[r2SCAN] Y2RhSn (P4/mmm): hyperbolic bandwidth = 0.00 eV, avg. Im ε_inter for λ from 800 to 2500 nm = 26
[r2SCAN] La1 Pd2 Sc1 (P4/mmm): hyperbolic bandwidth = 0.00 eV, avg. Im ε_inter for λ from 800 to 2500 nm = 22
[r2SCAN] Ag1 Ga2 Pd2 Sc1 (P-3m1): hyperbolic bandwidth = 0.00 eV, avg. Im ε_inter for λ from 800 to 2500 nm = 34
[r2SCAN] Mg3Pd2Sn (Cmmm): hyperbolic bandwidth = 0.00 eV, avg. Im ε_inter for λ from 800 to 2500 nm = 32
[r2SCAN] Ag1 Au3 Y2 (P4mm): hyperbolic bandwidth = 0.00 eV, avg. Im ε_inter for λ from 800 to 2500 nm = 13
[r2SCAN] Au2 Ca5 Cd1 (I4/mcm): hyperbolic bandwidth = 0.00 eV, avg. Im ε_inter for λ from 800 to 2500 nm = 38
[r2SCAN] Au1 Sc3 (Immm): hyperbolic bandwidth = 0.00 eV, avg. Im ε_inter for λ from 800 to 2500 nm = 35
[r2SCAN] Mg4Pt2AgAu (R-3m): hyperbolic bandwidth = 0.00 eV, avg. Im ε_inter for λ from 800 to 2500 nm = 33
[r2SCAN] Ca1 Cu1 Ga1 Ni1 (R3m): hyperbolic bandwidth = 0.18 eV, avg. Im ε_inter for λ from 800 to 2500 nm = 10
[r2SCAN] Au1 Pt1 Y1 (I4mm): hyperbolic bandwidth = 0.00 eV, avg. Im ε_inter for λ from 800 to 2500 nm = 20
[r2SCAN] Sr3 Zn4 (Cmcm): hyperbolic bandwidth = 0.00 eV, avg. Im ε_inter for λ from 800 to 2500 nm = 36
[r2SCAN] Ba1 Fe3 Ge2 (P6_3/mmc): hyperbolic bandwidth = 0.00 eV, avg. Im ε_inter for λ from 800 to 2500 nm = 31
[r2SCAN] La3RhAu2 (C2/m): hyperbolic bandwidth = 0.00 eV, avg. Im ε_inter for λ from 800 to 2500 nm = 36
[r2SCAN] Hg3 Ho1 (P6_3/mmc): hyperbolic bandwidth = 0.00 eV, avg. Im ε_inter for λ from 800 to 2500 nm = 50
[r2SCAN] Ge1 La2 Pd3 Si4 (P-4m2): hyperbolic bandwidth = 0.00 eV, avg. Im ε_inter for λ from 800 to 2500 nm = 33
[r2SCAN] Mg2 Pd3 Sn1 (Cmmm): hyperbolic bandwidth = 0.00 eV, avg. Im ε_inter for λ from 800 to 2500 nm = 25
[r2SCAN] Ag1 Ba2 Zn3 (Cm): hyperbolic bandwidth = 0.00 eV, avg. Im ε_inter for λ from 800 to 2500 nm = 37
[r2SCAN] Ag1 In1 Mg6 (P-6m2): hyperbolic bandwidth = 0.00 eV, avg. Im ε_inter for λ from 800 to 2500 nm = 75
[r2SCAN] Ir1 Mg5 Rh2 (I4/mmm): hyperbolic bandwidth = 0.00 eV, avg. Im ε_inter for λ from 800 to 2500 nm = 43
[r2SCAN] CaRhPt (Imma): hyperbolic bandwidth = 0.00 eV, avg. Im ε_inter for λ from 800 to 2500 nm = 50
[r2SCAN] Ga4Al5 (Cmmm): hyperbolic bandwidth = 0.00 eV, avg. Im ε_inter for λ from 800 to 2500 nm = 79
[r2SCAN] Co5 Mn3 (Cmmm): hyperbolic bandwidth = 0.00 eV, avg. Im ε_inter for λ from 800 to 2500 nm = 38
[r2SCAN] ZrIn5 (Cm): hyperbolic bandwidth = 0.00 eV, avg. Im ε_inter for λ from 800 to 2500 nm = 62
[r2SCAN] Ag1 Au1 Ca1 Sc1 (P4mm): hyperbolic bandwidth = 0.00 eV, avg. Im ε_inter for λ from 800 to 2500 nm = 27
[r2SCAN] Au2InGa2 (P63/mmc): hyperbolic bandwidth = 0.00 eV, avg. Im ε_inter for λ from 800 to 2500 nm = 37
[r2SCAN] Ag1 Au9 Pt2 (P4/mmm): hyperbolic bandwidth = 0.00 eV, avg. Im ε_inter for λ from 800 to 2500 nm = 28
[r2SCAN] Rh1 Sc1 Zr2 (I4/mmm): hyperbolic bandwidth = 0.00 eV, avg. Im ε_inter for λ from 800 to 2500 nm = 41
[r2SCAN] Cu1 Pt6 Sb1 (P4/mmm): hyperbolic bandwidth = 0.00 eV, avg. Im ε_inter for λ from 800 to 2500 nm = 46
[r2SCAN] Ba1 P2 Pd3 (C2/m): hyperbolic bandwidth = 0.00 eV, avg. Im ε_inter for λ from 800 to 2500 nm = 35
[r2SCAN] Ni4 Sn1 Y1 (Cmmm): hyperbolic bandwidth = 0.00 eV, avg. Im ε_inter for λ from 800 to 2500 nm = 42
[r2SCAN] Be4 Pt5 Zn1 (P4/mmm): hyperbolic bandwidth = 0.00 eV, avg. Im ε_inter for λ from 800 to 2500 nm = 21
[r2SCAN] Al1 Mg1 Pt2 Sr1 (I-4m2): hyperbolic bandwidth = 0.00 eV, avg. Im ε_inter for λ from 800 to 2500 nm = 30